| formula | space group | theory | result |
|---|---|---|---|
| MnS2 (manganese disulphide) | #164 | r2SCAN+rVV10 | energy separation to the next valence band of the same spin 0.00 eV |
| Na2FeO4 (sodium ferrate(VI)) | #63 | r2SCAN+U | energy separation to the next valence band of the same spin 0.35 eV |
| CaSc2PaS6 | #146 | DFT-r2SCAN | energy separation to the next valence band of the same spin 1.89 eV; energy separation between the spin-up and spin-down valence-band maxima 1.88 eV |
| Cs4La3PuO8 | #166 | DFT-r2SCAN | energy separation to the next valence band of the same spin 0.11 eV; energy separation between the spin-up and spin-down valence-band maxima 2.87 eV |
| Cs2AgVBr6 | #225 | r2SCAN+U+rVV10 | energy separation to the next valence band of the same spin 0.00 eV |
| ordered MnI0.5Br1.5 | #164 | r2SCAN+U+rVV10 | energy separation to the next valence band of the same spin 0.00 eV |
| TlCo2PaO6 | #63 | r2SCAN+U | energy separation to the next valence band of the same spin 0.00 eV |
| RbAg2MnCl6 | #2 | r2SCAN+U+rVV10 | energy separation to the next valence band of the same spin 0.15 eV |
| FrAmF6 | #148 | DFT-r2SCAN | energy separation to the next valence band of the same spin 0.00 eV; energy separation between the spin-up and spin-down valence-band maxima 1.17 eV |
| RbPbCrCl6 | #149 | r2SCAN+U+rVV10 | energy separation to the next valence band of the same spin 0.06 eV |
| Na2Tl2MnO6 | #12 | DFT-r2SCAN | energy separation to the next valence band of the same spin 0.01 eV |
| Tl2U3TaO12 | #2 | r2SCAN+U | energy separation to the next valence band of the same spin 0.88 eV; energy separation between the spin-up and spin-down valence-band maxima 0.87 eV |
| AuRu(PO4)2 | P-1 | DFT-r2SCAN | energy separation to the next valence band of the same spin 0.12 eV |
| BaHoCo4O7 | Cmc21 | r2SCAN+U | energy separation to the next valence band of the same spin 0.00 eV |
| Ba2NdRuO6 | #12 | DFT-r2SCAN | energy separation to the next valence band of the same spin 0.20 eV |
| KPdCr2O8 | #147 | DFT-r2SCAN | energy separation to the next valence band of the same spin 0.90 eV |